HfZrO4 (Pmma), 2 + 2 superlattice by HSE06@PBE -> theoretical band gap 6.00 eV
PbCl$_2$ (lead(II) chloride), free-standing 2D crystal by HSE06@PBE -> theoretical band gap 4.05 eV